- a-SiO2 with an OH site density of 4.1 sites/nm², reaction O-H* + MoO2Cl2 → O-MoO2Cl* + HCl at a full inhibitor layer of trimethoxy(propyl)silane (bound by Si(nPr)(OMe)3 + H* → SiC5H13O2* + CH4O; 2.8 per nm²), supercell area of 1.45 nm²: r2SCAN+rVV10 (remark: not checked against measurements; one patch of a glass that a learned potential made; the slab has a lower form) transition-state energy (relative to the separated reactants) 0.90 eV, activation barrier (from the adsorbed state) 1.33 eV, reaction energy (from the separated reactants to the adsorbed products) 0.86 eV, reaction energy (from the separated reactants to the separated products) 0.54 eV
- bare TiN(100), reaction Mo(PhEt)2 → C16H19Mo* + H* (by C-H scission, on the surface's metal atoms; Mo(PhEt)2 = bis(ethylbenzene)molybdenum) at a full inhibitor layer of butylphosphonic acid (bound by BuPO3H2 → PC4H10O3* + ½ H2; 5.6 per nm²), 1.78 nm² cell: rev-vdW-DF2//r2SCAN+rVV10 (remark: not checked against measurements; a surface atom is drawn up, over an unknown barrier; from a constrained structure, not a true saddle; its electronic state is in doubt) transition-state energy (relative to the separated reactants) 8.32 eV, activation barrier (from the adsorbed state) 8.78 eV, shift of the transition-state energy by the inhibitor (inhibited less uninhibited surface, each at its best site) 8.13 eV
- bare W(110), reaction HfCpCl3 → Hf(C5H5)Cl2* + Cl* (HfCpCl3 = trichloro(cyclopentadienyl)hafnium) at a full inhibitor layer of acetylacetone (enol) (bound by Hacac → C5H7O2* + ½ H2; 2.7 per nm²), 1.48 nm² cell: rev-vdW-DF2//r2SCAN+rVV10 (remark: not checked against measurements; from a constrained structure, not a true saddle) transition-state energy (relative to the separated reactants) 1.23 eV, activation barrier (from the adsorbed state) 1.71 eV
- a-Si3N4 with 4.3 NH2/nm² and 4.3 NH/nm², reaction [C4H10N]H* + HfCp(NMe2)3 → [C4H10N]Hf(C5H5)(NMe2)2* + HNMe2 (HfCp(NMe2)3 = (cyclopentadienyl)tris(dimethylamido)hafnium) at a full inhibitor layer of butylamine (bound by BuNH2 → C4H11N*; 1.7 per nm²), supercell area of 1.16 nm²: optB88-vdW//r2SCAN+rVV10 (remark: not checked against measurements; an unconfirmed saddle; its edge-sharing tetrahedra may be unusually reactive; one patch of a glass that a learned potential made; other bonds change too; the slab has a lower form) transition-state energy (relative to the separated reactants) -0.26 eV, activation barrier (from the adsorbed state) 1.09 eV
- pristine Ru(0001), reaction RuCp2 → C10H9Ru* + H* (by C-H scission; RuCp2 = bis(cyclopentadienyl)ruthenium) at a full inhibitor layer of trimethoxy(propyl)silane (bound by Si(nPr)(OMe)3 → SiC6H15O3* + ½ H2; 1.9 per nm²), less one molecule per cell,, supercell area of 1.57 nm²: rev-vdW-DF2//r2SCAN+rVV10 (remark: not checked against measurements; the top may be a constrained point on the way into the layer) transition-state energy (relative to the separated reactants) -0.22 eV, shift of the transition-state energy by the inhibitor (inhibited less uninhibited surface, each at its best site) 1.50 eV
- a-Al2O3 with an OH site density of 7.2 sites/nm², reaction O-H* + HfCl4 → O-HfCl3* + HCl at a full inhibitor layer of ethanol (bound by EtOH + OH* → C2H5O* + H2O; 5.4 per nm²), less one molecule per cell,, supercell area of 1.11 nm²: rev-vdW-DF2//r2SCAN+rVV10 (remark: not checked against measurements; one patch of a glass that a learned potential made; the slab has a lower form) transition-state energy (relative to the separated reactants) -0.29 eV, activation barrier (from the adsorbed state) 0.98 eV, shift of the transition-state energy by the inhibitor (inhibited less uninhibited surface, each at its best site) 1.04 eV, reaction energy (from the separated reactants to the adsorbed products) -0.37 eV, reaction energy (from the separated reactants to the separated products) -0.59 eV
- amorphous Si36O75H6 cell representing SiO2 with one OH per six silicon atoms, reaction Si-OH + H2 → Si-H + H2O of one molecule with one Si-OH bond, for cleavage of one typical Si–O bond of length 1.62 Å, Si center bound to 4 O, departing O bound to 1 H and 1 Si, Si–O–H angle 116°: PBE0-D3(BJ) on r2SCAN+rVV10 geometries (remark: barely checked against measurements; the glass is a bond-switching model; probably about 0.2 eV too low, to judge by coupled cluster on molecules) transition-state energy (relative to the free gas and the empty glass) 2.24 eV, activation barrier (from the molecule's lowest state beside the bond) 2.13 eV
- a-HfO2 with an OH site density of 6.7 sites/nm², reaction O-H* + Hf(OtBu)4 → O-Hf(OtBu)3* + tBuOH (Hf(OtBu)4 = tetrakis(tert-butoxo)hafnium) at a full inhibitor layer of (dimethylamino)trimethylsilane (bound by SiMe3(NMe2) + H* → SiC3H9* + C2H7N; 2.5 per nm²), supercell area of 1.19 nm²: rev-vdW-DF2//r2SCAN+rVV10 (remark: not checked against measurements; a surface atom is drawn up, over an unknown barrier; one patch of a glass that a learned potential made; the top may be a constrained point on the way into the layer) transition-state energy (relative to the separated reactants) 0.61 eV, shift of the transition-state energy by the inhibitor (inhibited less uninhibited surface, each at its best site) 2.12 eV